With r²SCAN, we obtain for a Zn atom (bonded to 4 O; 3.73 Å from the defect) at an O vacancy holding one H (charge +1; as H on metal; the missing O was bonded to 1 In and 2 Ga; nearest metals Ga at 1.9 Å, Ga at 2.2 Å, In at 2.8 Å, In at 3.4 Å and In at 3.5 Å) in amorphous mixed oxide of indium, gallium and zinc in the atomic proportions 3:1:1 (remark: not checked against measurements; a learned potential made the glass; without the cell's charged background, about 0.2 eV higher per unit of positive charge; with the core hole its sign may differ) an initial-state contribution to the Zn 1s binding energy shift from the average over Zn atoms in the defect-free film of -0.21 eV and an initial-state zinc 1s core-electron binding energy minus that of the same atom without the defect of 0.04 eV. Calculations on Al(CH3CH(CH2)CH3)2I adsorbed at the Al termination of D0₂₃ ZrAl3(110) with r²SCAN+rVV10//rev-vdW-DF2 (remark: the same calculation in rev-vdW-DF2 missed its lab check on binding energies; some starts fell apart, so it may be short-lived) yield a harmonic-oscillator adsorption free energy at 10 Pa, 200 °C of -0.27 eV, a harmonic-oscillator adsorption free energy at 10 Pa, 300 °C of 0.03 eV and a harmonic-oscillator adsorption free energy at 10 Pa, 400 °C of 0.33 eV. Calculations on the surface reaction SiI2N(CH3)2(a) → N(CH3)2(a) + SiI2(a) on (Sc,Si)-terminated ScSi(010) in the c < a < b axis convention with harmonic transition-state theory on optB88-vdW//rev-vdW-DF2 (remark: the same calculation in rev-vdW-DF2 missed its lab check on barriers; a reactant or product has no intact minimum; further bonds break past the saddle) yield a log10 of the forward rate constant in s⁻¹ at 200 °C of 5.8, a log10 of the forward rate constant in s⁻¹ at 300 °C of 7.2 and a log10 of the forward rate constant in s⁻¹ at 400 °C of 8.1. Calculations on adsorbed SiBr4 on a bare monoclinic HfO2 (-111) surface (coverage 0.76 per nm², reacted: split into SiBr3 (on Hf and O) and Br (on Hf), 1 Br-Si bond opened) with HSE06-D3//r²SCAN+rVV10 (remark: not checked against measurements; other products may be lower) yield an energy of reactive adsorption from the gas phase, negative for exothermic adsorption of -3.47 eV. With LAK on r²SCAN geometries, we obtain for a Zn atom (bonded to 4 O; 3.56 Å from the defect) at an O vacancy with one H 2.8 Å away (charge -1; as H on metal; the missing O was bonded to 1 In, 1 Ga and 2 Zn; the metals nearest to the vacant site are Ga at 1.5 Å, In at 1.8 Å, Zn at 2.7 Å, Zn at 2.9 Å and Zn at 3.0 Å) in amorphous mixed oxide of indium, gallium and zinc in the atomic proportions 3:1:2 (remark: such values missed their lab check; a learned potential made the glass; it may ionize in a larger cell; metals trap two of the electrons, and in HSE06 such forms are almost never as stable as charge +1; the sign means little, as η is near 1) a ⁶⁷Zn quadrupole coupling C_Q (eQV_zz/h) of -26.4 MHz. With r²SCAN ΔSCF, we obtain for an N atom (bonded to 6 Ta at 2.18 to 2.29 Å; 3.2 Å from the defect's centre; 4.4 Å into the electrode from the electrode's outer plane) at an N vacancy (4.4 Å into the electrode from the electrode's outer plane) in a stack of amorphous Al2O3 capacitor with TaN(001) electrodes and 4.8 excess O atoms per nm² (remark: atoms' shifts narrowly missed their lab check; one small model of the interface; the stack has a lower, rebuilt form) a N 1s chemical shift relative to the same atom in the absence of the defect of -0.40 eV. Calculations on the reaction SiBrI3* → SiI3* + Br* on Mo/Si-terminated tetragonal MoSi2(110) with harmonic transition-state theory on optB88-vdW//rev-vdW-DF2 (remark: the same calculation in rev-vdW-DF2 missed its lab check on barriers; the barrier may be too low, as DFT didn't follow the whole path) yield a log10 of the forward rate constant in s⁻¹ at 200 °C of 8.7, a log10 of the forward rate constant in s⁻¹ at 300 °C of 9.4, a log10 of the forward rate constant in s⁻¹ at 400 °C of 9.9, a log10 of the site-normalized backward rate constant in s⁻¹ at unit coverages, 300 °C of 3.4 and a log10 of the reaction probability per incident gas molecule at 300 °C of 0.0. With HSE06, we obtain for Co incorporated on the Ti sublattice (CoTi) in Pb2ZrTiO6 (PZT 50/50) (R3m, #160) (remark: less sure for a partly filled d or f shell; the host's gap is unsure; this method missed its lab check) a (3+/1−) level relative to the valence band maximum of 0.31 eV, a (3+/1−) level's depth below the conduction band minimum of 3.61 eV, a (1−/2−) level relative to the valence band maximum of 1.38 eV and a (1−/2−) level's depth below the conduction band minimum of 2.54 eV. With RPBE//rev-vdW-DF2, we obtain for CH3CH2CH2CH3* → CH3CH2CH2CH2* + H*, Al/Cu-terminated θ-CuAl2(101) (remark: not checked against measurements) a ΔE_rxn (species adsorbed separately) of 0.43 eV. With G0W0@ωB97X-D3(BJ)//ωB97X-D3(BJ), we obtain for gaseous Mo(EtCp)(CO)(NO) (name: carbonyl(ethylcyclopentadienyl)(nitrosyl)molybdenum) (remark: not checked against measurements) a binding energy of the occupied level numbered 7 from the HOMO, degenerate sets counted once of 13.5 eV, a binding energy of the occupied level numbered 8 from the HOMO, degenerate sets counted once of 14.1 eV, a binding energy of the occupied level numbered 9 from the HOMO, degenerate sets counted once of 14.6 eV, a binding energy of the occupied level numbered 10 from the HOMO, degenerate sets counted once of 14.7 eV, a binding energy of the occupied level numbered 11 from the HOMO, degenerate sets counted once of 15.2 eV and a binding energy of the occupied level numbered 12 from the HOMO, degenerate sets counted once of 15.4 eV. With ωB97X-D3(BJ), we obtain for the ligand exchange Mo(N(CH3)2)4 + Si2H6 → MoH(N(CH3)2)3 + CH3N(CH3)SiH2SiH3 in the gas phase a 298 K reaction entropy at 1 bar of 65.7 J/(mol K) and a ZPE correction to ΔH_rxn of -3.5 kJ mol⁻¹. Calculations on diffusion of subsurface O toward the Ru(10-10) surface (4.3 oxygen adatoms per square nanometer (3 per cell), all left on the surface but the most weakly bound, which reaches its best buried site no deeper than 2.15 Å from its best site 2.15 to 4.3 Å down) with r²SCAN+rVV10 on rescaled rev-vdW-DF2 geometries (remark: not checked against measurements; not the effective barrier, as the route passes a lower minimum that would trap the atom) yield a transition-state energy relative to the initial state, excluding zero-point energy of 1.56 eV. Calculations on a pair made of Ge incorporated on the Y sublattice and Ge incorporated on the Y sublattice (GeY–GeY) in cubic yttrium oxide (Ia-3, #206) (charge +1, spin 1/2, on the Y site with 6 O at a mean 2.28 Å and the Y site with 6 O at a mean 2.28 Å, about C1 symmetry, nucleus: Ge with 4 O at 1.77 to 1.81 Å, part of the defect, 3.89 Å from the atom with the most spin) with DD-PBE0 on HSE06 geometries (remark: this charge is never the stable one) yield a ⁷³Ge NQCC (eQV_zz/h) of 29.3 MHz and a spin density integrated over the atom's Voronoi cell of 0.001 electrons. Calculations on the gas-phase reaction Ru(CH2CHCHCH2)(C6H5C2H5) + NH2 ⟶ Ru(cyclo[C(CH2CH2)CHCHCHCHCH])(CH2CHCHCH2) + NH3, an abstraction (PhEt: ethylbenzene) with r²SCAN-D4//ωB97X-D3(BJ) (remark: the same calculation in ωB97M-V missed its lab check on transition metals' reaction enthalpies) yield a ΔH of reaction at 298 K of -28.1 kJ mol⁻¹. Calculations on a gain peak (mostly the antisymmetric C-H stretch of CH3 bonded to N; the higher in wavenumber of 2 such) in the infrared difference spectrum (after less before, reacting groups only, field normal to the surface, 20 cm-1 line width) of the step Ge-H* + SiMe3(NMe2) → Ge-NMe2* + SiHMe3 on Ge(100)-(2×1):H with one H bonded to each Ge of every dimer (1.3 nm² surface cell) with r²SCAN+rVV10 (remark: the product may have lower forms) yield a harmonic vibrational frequency of 3077 1/cm. With r²SCAN+rVV10//rev-vdW-DF2, we obtain for the surface step H2O* + Cl* → HCl* + OH* on an Ir(111) slab carrying 7.8 preadsorbed Cl atoms per nm² (supercell area of 1.03 nm²) (remark: the same calculation in rev-vdW-DF2 missed its lab check on clean surfaces' barriers; the layer rearranges into a higher form than its reference, and a lower one may exist; the barrier may be too high, as the path starts above the reactants' lowest state; the search may have missed a lower arrangement of the layer) a transition-state energy relative to the separately adsorbed reactants of 1.48 eV and an E_TS − E(separately adsorbed products) of 0.14 eV.